Computed values

a learned potential, harmonic, on a structure that the potential relaxed and DFT didn't run on LiGdTi2O6 [Cmc21] finished: lowest cell-doubling zone-boundary phonon frequency (MLIP, imaginary modes shown as negative) = 12 cm⁻¹, average vibrational frequency calculated with a machine-learned force field = 367 cm⁻¹, zero-point energy from a machine-learned potential = 68.3 meV per atom